Calculations on one extra Cu atom in Ni3Si [Pm-3m] (on a Ni site, having kicked out the Ni atom) with r2SCAN meta-GGA yield a net Bader charge of copper of 0.10 e, a Cu magnetic moment of 0.01 Bohr magnetons, a trace of the relaxation volume tensor of 20.0 Å^3, a minimum Cu-Ni distance of 2.47 Å and a minimum Cu-Si distance of 2.57 Å.
With r2SCAN meta-GGA, we obtain for Mg on Cu's site next to a vacancy of O in Cu2O [Pn-3m] (charge -1, atom: Cu with 1 O at 1.94 Å and 3 Cu at 2.41 to 2.48 Å, bonded to the defect's own Cu) a ground-state Bader charge of Cu of 0.20 e and a Bader charge difference Δq of Cu (defective minus pristine crystal) of -0.35 e.
Calculations on a surface Cu atom (bonded to 9 Cu, and to 2 Co of the adsorbate; level with the adsorbate-free surface's top heavy atom) beside the adsorbed product of the step CCTBA → CO* + C11H10Co2O5* (CCTBA dissociates at its Co-C bond) on clean Cu(111) (adsorbed at a surface density of 1.14 × 10¹⁴ per cm²) with r2SCAN on r2SCAN+rVV10 geometries (remark: the product may have lower forms) yield a Bader charge on Cu in the ground state of -0.06 e and a Bader charge on Cu in the core-hole state, including the charge of the hole of 0.46 e.
With r2SCAN meta-GGA, we obtain for Cu diffusion via vacancies in RhAl [Pm-3m] (on the Rh sublattice, in a pair with one Rh vacancy) a Bader charge on Cu at the saddle point of -0.98 e, a magnetic moment of Cu at the transition state of 0 Bohr magnetons, a relaxation volume at the saddle point of 2.3 Å^3, a shortest Cu-Al interatomic distance at the saddle point of 2.55 Å and a shortest Cu-Rh interatomic distance at the saddle point of 2.92 Å.
Calculations on a Cu atom (in C5H7CuO2; bonded to 2 O, and to 3 Ir of the surface) of the adsorbed product of the step Cu(acac)2 → Cu(acac)* + acac* on clean Ir(111) (adsorbed at a surface density of 0.98 × 10¹⁴ per cm²) with r2SCAN on r2SCAN+rVV10 geometries (remark: the product may have lower forms) yield a Bader charge on Cu in the ground state of 0.70 e, a Bader charge on Cu in the core-hole state, including the charge of the hole of 1.09 e and a number of electrons gained by the adsorbate on core-hole formation from Bader analysis, which overestimates the charge transfer of 0.71.
Calculations on substitutional N on the O site complexed with a Cu interstitial defect in baddeleyite-type HfO2 (charge 0, on the O site with 4 Hf at 2.14 to 2.25 Å, atom: Cu with 3 O at 1.90 to 2.40 Å, 1 N at 1.92 Å and 5 Hf at 2.56 to 2.83 Å, part of the defect) with r2SCAN meta-GGA yield a ground-state Bader charge of Cu of 0.57 e.
Calculations on (110) cleavage through a layer of substitutional Cu on Ni sites in NiAl [Pm-3m] (1 Cu per 4 primitive 2D cells (2.16 nm⁻²), neutral cell, 2.02 Å interlayer gap at the cut, mixed Ni/Al termination on both sides, unseparated crystal containing Cu) with r2SCAN meta-GGA yield a net Bader charge of copper of -1.40 e, a minimum Cu-Al distance of 2.508 Å and an elongation along the sheet normal of 0.02 Å.